We ran DFT (PBEsol) on diffusion of the interstitial N along the (112)[1-10] symmetric tilt grain boundary in C11b MoSi2 (remark: not checked against measurements) and found that its E_seg relative to the same defect in bulk MoSi2 (negative = bound) is -1.21 eV.

We ran DFT (PBEsol) on diffusion of the Mo vacancy along the coincidence interface of tetragonal MoSi2(110) with Ti(0001) (4:9 lattice match, 0.1° rotation, strains of 2.8% and 2.5% in Ti) (remark: the same calculation in r2SCAN missed its lab check; an idealized interface; metastable, as the host can rebuild around the defect) and found that its E_seg relative to the same defect in bulk MoSi2 (negative = bound) is -2.32 eV.

We ran DFT (r2SCAN) on diffusion of the Mo self-interstitial along the coincidence interface of tetragonal MoSi2(110) with Ti-terminated TiN(111) (4:9 surface unit cells, twist angle 0.1°, in-plane strain in TiN of 0.9% and 0.6%) (remark: this method missed its lab check; an idealized interface; may depend on the cell's width; the defect's lowest form includes an antisite, and might come apart) and found that its E_seg relative to the same defect in bulk MoSi2 (negative = bound) is -2.84 eV.